First-principles data

r2SCAN+rVV10 predicts that the band of the bend of OH bonded to Si (mixed with the motion of the slab's own bonds; the lower in wavenumber of 2 such; one mode per cell) at the reacting site before the step O-H* + Si2Cl6 → O-Si(SiCl3)Cl2* + HCl (SiCl3 = trichlorosilyl) on amorphous SiO2 surface with 4.1 OH groups per nm² (computational cell 1.5 nm² in area) (remark: such values missed their lab check in r2SCAN+rVV10; one small patch, and a learned potential made the glass; less sure, as it couples to atoms that were held) has an ω_harm of 830 cm⁻¹.

HSE06 on r2SCAN geometries gives a Zn atom (bonded to 4 O; to 5 O without the defect; 3.47 Å from the defect) at an O vacancy holding two H (charge 0; as two H on metals; the missing O was bonded to 4 Zn; nearest metals Zn at 1.9 Å, Zn at 1.9 Å, Zn at 2.3 Å, Zn at 2.4 Å and Zn at 3.1 Å) in a-InZnO (In:Zn = 1:5) (remark: such values missed their lab check; a learned potential made the glass) a ⁶⁷Zn C_Q of 33.3 MHz.

rev-vdW-DF2 predicts that the reaction Ru(Me-amd)2(CO)2* + H* → Ru(Me-amd)(CO)2* + HMe-amd* on Ru(10-15) precovered with 11.8 H per nm² (1.69 nm² cell, HMe-amd: N,N'-dimethylacetamidine, Me-amd: N,N'-dimethylacetamidinate) (remark: this method missed its lab check on clean surfaces' barriers; an adsorbed state may be short-lived; the barrier may be far too high, as the path may not begin at the reactant's lowest pose; the barrier may be too low, as DFT didn't follow the whole path; DFT didn't follow the whole path) has an activation energy relative to the separately adsorbed reactants of 2.22 eV.

HSE06 predicts that an Al vacancy defect in rhombohedral perovskite lanthanum aluminate (M_tot = 3 μ_B at q = +2, M_tot = 2 μ_B at q = +1) (remark: the same atoms are lower as another defect; the spin is unsure; such energies were too low in their lab check) has a vertical photoluminescence energy for electron capture at charge +2 of 3.41 eV and an E_opt (vertical), hole photoionization to the valence band from charge +2 of 2.05 eV.

r2SCAN on HSE06 geometries gives the Si-Y pair (Si_Hf–Y_Hf) in HfO2 (hafnium oxide) (Pca21) (charge 0, spin 1/2, about C1 symmetry, nucleus: Hf with 7 O at 2.08 to 2.34 Å, 3.38 Å from the atom with the most spin) (remark: a lower, rearranged state exists; the electron may be partly the host's own; the isotropic part lacks core polarization) an isotropic component of the ¹⁷⁷Hf hyperfine tensor of -12.4 MHz and a dipolar ¹⁷⁷Hf hyperfine coupling constant T (A∥ = a_iso + 2T) of 0.34 MHz.

rev-vdW-DF2//r2SCAN+rVV10 predicts that the reaction GeH2* → GeH* + H* (decomposition of an adsorbed fragment; the group's H moves to a surface Si atom that is two bonds from its site) bridging the two atoms of one dimer (Si and Si) on otherwise clean Si0.5Ge0.5(001)-2×1, strained to the lattice of Si (−2.0%) (2.36 nm² cell) (remark: not checked against measurements; one random arrangement of the alloy; the path was followed in a higher electronic state) has a reaction energy (ΔE_rxn) of -0.33 eV.

RPBE ΔSCF on r2SCAN+rVV10 geometries gives a C atom (in C11H10Co2O5; bonded to 2 C and 2 Co) of the adsorbed product of the step CCTBA → CO* + C11H10Co2O5* (CCTBA dissociates at its Co-C bond) on uncovered (111) face of aluminum (adsorption density 0.91 nm⁻²) (remark: not checked against measurements; the product may have lower forms; a charge-transfer final state, so the main line may lie higher) a core-level C 1s binding-energy shift (relative to C bonded to 2 C and 2 Co in gaseous CCTBA, after adding the adsorbate-free surface's work function) of -2.01 eV.

PBEsol gives polar o-ZrO2 co-doped on the cation sublattice with La (6.25%) and Nb (6.25%) (film constrained in plane to the (001) net of the polar phase, biaxially strained by 0%, own lowest-energy orientation, alloy modeled by one Zr28La2Nb2O64 SQS) (remark: not checked against measurements) a calculated band gap (counting any defect levels) of 3.12 eV.

RPBE//rev-vdW-DF2 predicts that the reaction Co(CH3C(O)CC(CH3)O)(acac)2* → Co(acac)2* + CH3C(O)CC(CH3)O* on Co/Si-terminated CoSi2(110) (acac: acetylacetonate) (remark: the barrier may be too low, as DFT didn't follow the whole path; the saddle is mainly another motion than the bond's breaking; the top lies below the separated reactants or products) has an intrinsic activation energy of the surface step, from the adsorbed reactant of -0.03 eV.

harmonic transition-state theory on rev-vdW-DF2 gives C–O bond scission in CO* to give C* + O* on the Mo(321) surface precovered with 9.0 CO/nm² (slab area 1.11 × 10⁻¹⁴ cm² per cell) (remark: this method missed its lab check on clean surfaces' barriers; the layer has a lower arrangement that the search missed; the surface itself rearranges; counts from the reactant's rearranged layer; the search may have missed a lower arrangement of the layer; any barrier to entering the layer is left out; no saddle was found on the path) a base-10 logarithm of the reaction probability per incident gas molecule at 300 °C, if not blocked by the layer of 0.0.

r2SCAN gives an O atom (bonded to 4 In at 2.11 to 2.37 Å) in a-InGaO (In:Ga = 1:1) (defect-free, melt-quenched sample 6) (remark: such values missed their lab check; a learned potential made the glass) a C_Q(¹⁷O) of -2.03 MHz and an EFG asymmetry parameter η of 0.20.

rev-vdW-DF2 predicts that the reaction Rh(CH2CHCHCH2)(Cp)* → Rh(CH2CHCHCH2)* + (Cp)* on Rh(111) precovered with 5.7 NH per nm² (1.57 nm² cell) has a dTS(Rh-C), breaking bond of 2.27 angstrom, a ν_imag of the transition state (magnitude, slab frozen) of 95 cm⁻¹, a net atomic Bader charges summed over the adsorbate in the transition state of -0.21 e and a ZPVE correction to the forward barrier height of -0.02 eV.